ScGaAlInO6 (R3) was studied in GGA-PBE, where its energy of mixing from ScGaAl2O6 and ScGaIn2O6 in the R3 structure equals -6.819 meV/atom.